Calculated properties

According to DFT-r2SCAN, the Σ37 (610)[001] symmetric tilt grain boundary in CsCl-type RuAl (remark: not checked against measurements) has a separation energy of 3.99 J/m^2.

According to DFT-r2SCAN, Ru diffusing by the vacancy mechanism in ZrN (space group Fm-3m) (substitutional on the N site, paired with V_N) has a QTAIM charge of Ru in the ground-state configuration of -1.99 e, a magnetic moment of the ruthenium atom in the minimum-energy configuration of 0.0 Bohr magnetons, a relaxation volume in the lowest-energy state of 15.9 Å^3 and a shortest Ru-Zr distance in the lowest-energy state of 2.42 Å.

According to CCSD(T)//ωB97X-D3(BJ), the electron-induced breakup of a free V(O)H<sub>3</sub> molecule into structurally rearranged VH<sub>3</sub>⁺, a neutral oxygen atom and 2 outgoing electrons (remark: not checked against measurements; a large triples correction) has a thermodynamic threshold (T = 0 K) of 13.56 eV.

At the DFT-r2SCAN level, interstitial N at the coincidence interface of Si-terminated CoSi2(111) with N-terminated WC-type TaN(0001) (solute coverage 1 atom per 0.86 nm², 7:12 coincidence cell, 10.9° rotation, TaN strained -2.2% and -2.2%) (remark: not checked against measurements; an idealized interface, with no sites tried inside the TaN; a lower structure may exist; the clean interface may be only metastable) shows an interstitial segregation energy from bulk CoSi<sub>2</sub> at the lowest-energy segregation site (negative if exothermic) of -2.26 eV.

At the CCSD(T)//ωB97X-D3(BJ) level, the gas-phase dissociative electron attachment e⁻ + GaMe(SH) → Ga(SH)⁻ + CH3 (remark: not checked against measurements) shows a thermodynamic threshold (T = 0 K) of 0.83 eV.

At the DFT-HSE06 level, F on O's site next to a vacancy of O in monoclinic HfO2 (space group P21/c) (on the O site with 4 Hf neighbours at a mean 2.20 Å and the O site with 3 Hf neighbours at a mean 2.08 Å, net spin 1 μB at charge 0 and 0 μB at charge -1) (remark: such energies were too low in their lab check) shows a vertical electron photoionization energy of the defect in charge state -1 of 1.05 eV.

At the rev-vdW-DF2//r2SCAN+rVV10 level, the reaction O-[C5H13O2Si]* + RuCp2 → O-Ru(C5H5)* + [C5H13O2Si]C5H5 (RuCp2 = bis(cyclopentadienyl)ruthenium) at a full inhibitor layer of trimethoxy(propyl)silane (bound by Si(nPr)(OMe)3 + H* → SiC5H13O2* + CH4O; 2.8 per nm²), less one molecule per cell, on amorphous SiO<sub>2</sub> surface bearing 4.1 OH groups per nm² (cell footprint 1.45 nm²) (remark: not checked against measurements; one patch of a glass that a learned potential made; the separated products may be too high; the slab has a lower form) shows an overall reaction energy, separated reactants to separated products of 3.36 eV.

At the ωB97X-D3(BJ) level, gaseous Si(OMe)2(OEt)⁻ (singlet, anion of: ethoxodimethoxosilicon) shows a zero-point energy of 4.206 eV.

At the rev-vdW-DF2 level, the reaction CH3CHI* → CH3CH* + I* on Cu(111) (remark: this method missed its lab check) shows a barrier height from the adsorbed reactant to the transition state of 0.10 eV.

According to DD-r2SCAN, a substitutional As impurity at the Si site in beta-Si<sub>3</sub>N<sub>4</sub> (space group P6<sub>3</sub>/m) (μ<sub>tot</sub>(q = -1) = 0 μB, μ<sub>tot</sub>(q = -2) = 1 μB) (remark: it has rearranged away from the named sites; one charge is never the lowest (negative U); such values missed their lab check) has a Franck–Condon relaxation energy in charge state -1 after a vertical transition from charge state -2 of 1.87 eV, a dimensionless Huang–Rhys coupling constant S for the defect relaxing in charge state -1 from its charge -2 geometry of 36, an effective phonon frequency ħΩ for charge state -1 in the -1/-2 configuration coordinate diagram of 49 meV, a Franck–Condon relaxation energy in charge state -2 after a vertical transition from charge state -1 of 1.54 eV, a dimensionless Huang–Rhys coupling constant S for the defect relaxing in charge state -2 from its charge -1 geometry of 48 and an effective phonon frequency ħΩ for charge state -2 in the -1/-2 configuration coordinate diagram of 29 meV.

According to PBE0-D3(BJ)//ωB97X-D3(BJ), the gas-phase dissociative ionization e⁻ + AlH(vinyl) → Al(vinyl) + H⁺ + 2 e⁻ (remark: not checked against measurements) has a thermodynamic threshold (T = 0 K) of 15.64 eV.

According to rev-vdW-DF2, AlH3(a) + RhCl3(a) → AlH3Cl(a) + RhCl2(a) on a Rh(111) surface (remark: this method puts whole depositions too far uphill) has a surface reaction energy ΔE, each adsorbate in its own cell of -0.90 eV.

At the DFT-r2SCAN level, a Ga atom (bonded to 5 O; 3.60 Å from the defect) at interstitial H (charge -1; as H on metal; nearest metals Ga at 1.6 Å, Ga at 2.4 Å, Ga at 2.9 Å, Ga at 3.0 Å and Zn at 3.1 Å) in amorphous Ga-Zn oxide (Ga:Zn = 5:1) (remark: not checked against measurements; a learned potential made the glass; usually not the lowest form at this charge; without the cell's charged background, about 0.2 eV higher per unit of positive charge; with the core hole its sign may differ) shows an initial-state contribution to the Ga 1s binding energy shift from the average over Ga atoms in the defect-free film of -0.46 eV and an initial-state ΔBE(Ga 1s) vs. the same atom without the defect of -0.34 eV.

At the LAK on r2SCAN geometries level, an In atom (neighbours O at 2.09, 2.10, 2.19, 2.20 and 2.22 Å; nearest metal Zn at 3.25 Å; 3.51 Å from the defect) at an O vacancy (charge +1; the missing O was bonded to 3 Ga; nearest metals Ga at 1.8 Å, Ga at 2.0 Å, Ga at 2.4 Å, Ga at 2.8 Å and Zn at 3.4 Å) in InGaZnO<sub>4</sub> quenched into the amorphous state at 3 K ps⁻¹ (remark: not checked against measurements; a learned potential made the glass; the isotropic part lacks core polarization; this form is never the stable one in HSE06) shows an isotropic hyperfine constant A<sub>iso</sub> of ¹¹⁵In of -32.1 MHz, a ¹¹⁵In HFCC (smallest-magnitude principal component) of -31.3 MHz, an A<sub>mid</sub>(¹¹⁵In) (hyperfine principal value of intermediate magnitude) of -32.1 MHz and a principal value of A(¹¹⁵In) with the largest magnitude of -33.0 MHz.

At the transition-state theory on r2SCAN+rVV10 level, one HCl molecule in hydrogenated amorphous silicon carbon nitride (SiCN:H) with 39 at.% H (model composition Si<sub>36</sub>N<sub>22</sub>C<sub>28</sub>H<sub>54</sub>) (at the bottleneck in one periodic cell, closest contact 1.83 Å between H of the gas and H of the glass, opening centred 1.8 Å from the nearest atom of the undisturbed structure) (remark: not checked against measurements; the glass is a bond-switching model; may hold only below about 10^4 Pa; for the intact gas, which may also react with the glass; what the saddle joins is unconfirmed; the top is approximate, as no saddle converged; uncertain by an order of magnitude or more; a real film may be far more permeable) shows a base-10 logarithm of the gas permeability of that cell in mol/(m·s·Pa) at 25 °C in the dilute limit of -16.5.

According to CCSD(T)//PBE0-D3(BJ), the gas-phase reaction AsH2Cl → AsH2 + Cl has a BDE_298 of 297.2 kJ/mol.

According to HSE06-D3(BJ)//r2SCAN+rVV10, the reaction Sb (adatom) + Si (top layer) → Sb (top layer) + Si (adatom) (incorporation of an adatom) on bare Si(001)-2×1 surface (cell cross-section 2.36 nm² parallel to the surface) (remark: not checked against measurements) has an incorporation energy (negative if favourable) of -0.34 eV.

According to ωB97M-V//ωB97X-D3(BJ), the gas-phase ion-pair formation e⁻ + SeH(NEtMe) → SeH⁻ + NEtMe⁺ (rearranged) + e⁻ (remark: not checked against measurements) has a thermodynamic threshold (T = 0 K) of 5.07 eV.

According to HSE06 on r2SCAN geometries, a Ga atom (bonded to 4 O; 3.86 Å from the defect) at an O vacancy holding one H (charge -1; as H on metal; the missing O was bonded to 3 In and 1 Ga; nearest metals In at 2.0 Å, Ga at 2.1 Å, In at 2.2 Å, In at 2.4 Å and Ga at 3.2 Å) in indium gallium oxide (amorphous, 1 In per 1 Ga) (remark: such values missed their lab check; a learned potential made the glass; it may ionize in a larger cell; metals trap two of the electrons, and in HSE06 such forms are almost never as stable as charge +1) has a ⁷¹Ga NMR quadrupolar coupling parameter C_Q of 6.3 MHz.

According to B2GP-PLYP-D3(BJ)//ωB97X-D3(BJ), the gas-phase dissociative electron attachment e⁻ + Ta(OH)3 → Ta(OH)2 + OH⁻ (remark: not checked against measurements; a ground state's spin is unsure; spin-contaminated) has a thermodynamic threshold (T = 0 K) of 3.60 eV.

At the HISS level, oxygen vacancy with incorporated nitrogen near the interface between amorphous SiO<sub>2</sub> and the amorphous InGaZnO<sub>4</sub> beneath it (d<sub>int</sub> = 2.2 Å (in a-InGaZnO<sub>4</sub>, from interface #1)) (remark: one site in one model; a nearby site is lower; a lower state of another sort isn't counted; includes a wider rearrangement of the stack; an unsure charge correction; the same calculation in HSE06 missed its lab check) shows a thermodynamic charge-state transition energy (+4/+2) measured from the valence band top of amorphous InGaZnO<sub>4</sub> of 2.02 eV.

At the PBE0-D3(BJ)//ωB97X-D3(BJ) level, the ZrF<sub>3</sub>(PH<sub>3</sub>)⁺ + F + 2e⁻ channel in electron ionization of gaseous ZrF<sub>4</sub>(PH<sub>3</sub>) (remark: not checked against measurements) shows a thermodynamic threshold (T = 0 K) of 12.73 eV.

At the PBEsol on r2SCAN+rVV10 geometries level, anatase TiO2 with 2 Al for Ti and 1 Mo for Ti in 8 formula units (lowest arrangement found, stress-free, space group Cm, the ideal anatase cell's axes a ≤ b) (remark: this method missed its lab check) shows a high-frequency dielectric constant along a of 5.97, an ion-clamped dielectric constant along b of 5.97 and an electronic (ion-clamped) permittivity along c of 5.73.

At the PBEsol (partly with r2SCAN force constants) + T-matrix and Boltzmann transport level, a substitutional H impurity at the As site in ZB GaAs (charge state -2, H relaxed off-center, resembling an interstitial–vacancy pair, free-carrier scattering neglected) (remark: the same calculation in r2SCAN missed its lab check on dopants that give free carriers; the defect's scattering is probably a little low; may not be converged in the phonon mesh; from a small supercell, whose images affect the defect strongly; rough, as an atom is too loosely held to be harmonic; rough, as it relaxed to another structure than r2SCAN's; that move may be an artifact of one k-point; rough, as its distortion may be an artifact of one k-point) shows a lattice thermal conductivity (LTC) with 1 × 10^17 defects/cm^3 at T = 300 K of 35.6 W m⁻¹ K⁻¹, a κ<sub>ph</sub> (T = 300 K, n<sub>def</sub> = 1 × 10¹⁸ cm⁻³) of 33.6 W m⁻¹ K⁻¹, a lattice thermal conductivity (LTC) with 1 × 10^19 defects/cm^3 at T = 300 K of 24.8 W m⁻¹ K⁻¹ and a k<sub>ph</sub> (300 K, defect conc. 1e20 cm⁻³) of 9.78 W m⁻¹ K⁻¹.